Simulation summary

[DFT-PBEsol] CuAl2O4 (I41/amd): mean density of states in a window of roughly ±0.4 eV centred on EF = 0.485 states/eV per atom, degree of spin polarisation around EF = -70.19 %, highest spin moment of any atom = 0.632 μB
[DFT-r2SCAN] ZnHfN2 (I-42d), neutral N vacancy, 32-atom cell, from the pure elements: ΔEf = 3.94 eV
[vdW-DF] Ga2AlNAs2 (Cm), (010) surface, 5.6 Å film (remark: doubtful: it includes the strain energy of another functional's geometry): surface energy per unit area = 0.66 J/m^2
[DFT (LDA)] Co3Zn (P4/mmm), (110) surface, 3.6 Å film: work function = 4.86 eV